Calculations on the As_{Si}–F_{C} complex in 4H-carborundum (4H polytype, charge 0, C1 symmetry, atom: the defect's F, with 2 Si as neighbours) with r2SCAN meta-GGA yield a single-atom (Einstein) wavenumber (stiffest axis, with all other atoms held) of 638 cm-1, a single-atom (Einstein) wavenumber (middle axis, with all other atoms held) of 276 cm-1 and a single-atom (Einstein) wavenumber (softest axis, with all other atoms held) of 219 cm-1.

Calculations on the C_{N}–Ti_{Al} complex in wurtzite aluminium nitride (P63mc, no. 186) (charge 0, C3v symmetry, atom: the defect's C, with 1 Ti and 3 Al as neighbours) with RPBE at r²SCAN's lattice yield a single-atom (Einstein) wavenumber (stiffest axis, with all other atoms held) of 752 cm-1.